Simulation summary

* splitting of chemisorbed CH2C into adsorbed CHC and a hydrogen adatom on Si-terminated CoSi2(111): rev-vdW-DF2 (remark: not checked against measurements) reaction energy (each species adsorbed separately) 0.11 eV
* dissociation of adsorbed hfac into CF3C(O)CC(CF3)O* and H* on Ru(0001), hfac: hexafluoroacetylacetonate: r2SCAN+rVV10//rev-vdW-DF2 (remark: not checked against measurements) reaction energy (each species adsorbed separately) 0.08 eV
* hydroxylated m-ZrO2(-111) surface (4.5 bridging OH/nm²), reaction Ru(EtCp)2 → Ru(EtCp)* + EtCp* (Ru(EtCp)2 = bis(ethylcyclopentadienyl)ruthenium), 1.33 nm² cell: optB88-vdW//r2SCAN+rVV10 (remark: not checked against measurements) reaction energy (from the separated reactants to the adsorbed products) 0.74 eV
* Mo(CO)4* → Mo(CO)3* + CO* on the Si-terminated (10-11) surface of hexagonal MoSi2: RPBE//rev-vdW-DF2 (remark: this method puts whole depositions too far uphill) reaction energy (each species adsorbed separately) -1.11 eV
* reaction Rh(C2H4)2(Cp)* → Rh(C2H4)2* + (Cp)* on Rh(111): optB88-vdW//rev-vdW-DF2 (remark: this method puts whole depositions too far uphill) reaction energy (each species adsorbed separately) -1.87 eV
* Nb(110) with 3.3×10¹⁴ F/cm² on its terrace, etch step *NbF3 + *F → NbF4(g) (the Nb is an adatom, and takes F from the terrace), 1.23 nm² cell: RPBE//r2SCAN+rVV10 (remark: not checked against measurements; the initial surface has a lower form; the product is barely a minimum) reaction energy (to the adsorbed products, before desorption) 0.28 eV
* elementary step *SiCl3OC(CH3)(CHC(CH3)(O)) → *acac + *SiCl3 over RuSi(110) (CsCl-type, Ru/Si-terminated), acac: acetylacetonate: r2SCAN+rVV10//rev-vdW-DF2 (remark: not checked against measurements; a lower, chelated state may have been missed) reaction energy (each species adsorbed separately) -0.70 eV
* otherwise H-terminated 4H-SiC(0001) with bilayer steps, reaction H(g) + CH3* → CH4(g) (abstraction by a radical) at a surface C atom at a step's edge, a neighbouring C bears H, 2.62 nm² cell: ωB97M-V//r2SCAN+rVV10 (remark: not checked against measurements) reaction energy (from the separated reactants to the separated products) -1.22 eV
* elementary step SiH2N(C(CH3)(NCH(CH3)2))(CH(CH3)2)* → SiH2* + iPr-AMD* over Cu(111), iPr-amd: N,N'-diisopropylacetamidinate: RPBE//rev-vdW-DF2 (remark: not checked against measurements) reaction energy (each species adsorbed separately) 0.67 eV
* CH3CHCH* ⟶ CH3CCH* + H* at the Si-terminated (011) facet of PtSi (lattice constants b < a < c): rev-vdW-DF2 (remark: not checked against measurements) reaction energy (each species adsorbed separately) -0.05 eV
* the reaction CH3NH2* → CH3NH* + H* on Ir(111): r2SCAN+rVV10//rev-vdW-DF2 (remark: not checked against measurements) reaction energy (each species adsorbed separately) 0.25 eV
* reaction Mo((CH3)3CN)* + O* → Mo(CH3C(CH2)(CH3)N)* + OH* on Mo(321): rev-vdW-DF2 (remark: this method puts whole depositions too far uphill) reaction energy (each species adsorbed separately) 0.31 eV